- Hf₄TiN₅ (R3̄m), As interstitial (Asᵢ): r2SCAN (remark: with the framework broken) E_bind (single As interstitial) -6.78 eV